{"compound": "senarmontite (Sb2O3)", "method": "r2SCAN+rVV10", "density [g/cm³]": 5.67, "energy above competing phases [meV/atom]": -32, "cohesive energy [eV/atom]": 4.27, "experimental value": "density 5.5 g/cm³ (senarmontite, specific gravity of mineral); Sb2O3 (phase not stated): cohesive energy 4.14 eV per atom (heats of formation)"}
{"compound": "Rb2MnF5", "space_group": "P4/mmm", "method": "r2SCAN+U", "density [g/cm³]": 3.52, "energy above competing phases [meV/atom]": -7}
{"compound": "DyP", "space_group": "Fm-3m", "method": "r2SCAN", "density [g/cm³]": 7.07, "energy above competing phases [meV/atom]": -272, "states at Fermi level [per eV per atom]": 0.08, "experimental value": "density 7.107 g/cm³ (X-ray)"}
{"compound": "SrRhGe2 (strontium rhodium germanide)", "space_group": "No. 63", "method": "r2SCAN", "density [g/cm³]": 6.63, "energy above competing phases [meV/atom]": 93, "cohesive energy [eV/atom]": 4.40, "states at Fermi level [per eV per atom]": 0.37}
{"compound": "Ra2NF", "space_group": "R-3m", "method": "r2SCAN", "density [g/cm³]": 7.94, "energy above competing phases [meV/atom]": 26, "cohesive energy [eV/atom]": 3.90}
{"compound": "Ti2AlB6 (titanium aluminum boride)", "space_group": "No. 191", "method": "r2SCAN", "density [g/cm³]": 4.07, "energy above competing phases [meV/atom]": 41, "cohesive energy [eV/atom]": 6.29, "states at Fermi level [per eV per atom]": 0.16}
{"compound": "PdCrSbO6", "space_group": "P42nm", "method": "r2SCAN+U", "density [g/cm³]": 6.47, "energy above competing phases [meV/atom]": 7}
{"compound": "BaS4O13", "space_group": "No. 15", "method": "r2SCAN", "density [g/cm³]": 2.99, "energy above competing phases [meV/atom]": -40, "cohesive energy [eV/atom]": 4.43}
{"compound": "CrTaO4", "space_group": "I41md", "method": "r2SCAN", "density [g/cm³]": 7.57, "energy above competing phases [meV/atom]": -17, "cohesive energy [eV/atom]": 6.64}
{"compound": "SrPr2Si2S8", "space_group": "Cc", "method": "r2SCAN", "density [g/cm³]": 3.54, "energy above competing phases [meV/atom]": -18}
{"compound": "Mn2Al3", "space_group": "P4132", "method": "r2SCAN", "density [g/cm³]": 4.54, "energy above competing phases [meV/atom]": 92, "cohesive energy [eV/atom]": 3.65, "states at Fermi level [per eV per atom]": 0.42}
{"compound": "Rb2K2OI2", "space_group": "No. 139", "method": "r2SCAN+rVV10", "density [g/cm³]": 3.43, "energy above competing phases [meV/atom]": -10, "cohesive energy [eV/atom]": 2.85}
{"compound": "Magnéli phase V6O11", "method": "r2SCAN+U+rVV10", "density [g/cm³]": 4.69, "energy above competing phases [meV/atom]": 1}
{"compound": "NbV3O8 (niobium vanadium oxide)", "space_group": "No. 8", "method": "r2SCAN", "density [g/cm³]": 4.28, "cohesive energy [eV/atom]": 6.30}
{"compound": "ZnGaAlS4 (zinc gallium aluminum sulfide)", "space_group": "No. 82", "method": "r2SCAN", "density [g/cm³]": 3.29, "energy above competing phases [meV/atom]": 3, "cohesive energy [eV/atom]": 3.86}
{"compound": "intermetallic Mg2AgIn8", "space_group": "No. 123", "method": "r2SCAN", "density [g/cm³]": 6.65, "energy above competing phases [meV/atom]": 37, "cohesive energy [eV/atom]": 2.36, "states at Fermi level [per eV per atom]": 0.40}